First-principles data

Q: What does r2SCAN-D4//rev-vdW-DF2 give for solid Gd(C5H4SiMe3)3 (C5H4SiMe3 has SMILES C[Si](C)(C)c1cc[cH-]c1) (molecular crystal, orthorhombic, Pbca, Z = 8) (remark: the same calculation in rev-vdW-DF2 missed its lab check on differences between like compounds)?
A: The static sublimation energy (no vibrations) is 133.1 kJ/mol, the sublimation enthalpy at 298 K (estimated as the static energy minus 2RT) is 128.2 kJ/mol and the D4 dispersion part of the static sublimation energy is 97.1 kJ/mol.